DFT results

| formula | symmetry | system | method | strain energy (at 21% shear strain) [meV/atom] | strain energy (at 22.8% shear strain) [meV/atom] | strain energy (at 24.5% shear strain) [meV/atom] |
|---|---|---|---|---|---|---|
| AlN | P63mc | ordered alloy with Sc on 1 of 4 Al sites, wurtzite structure, neutral Al3ScN4 cell of symmetry P3m1, Sc fills whole (0001) planes, in shear on (10-10) along [-12-10], other stresses relaxed | r2SCAN | 134.3 | 151.3 | 167.7 |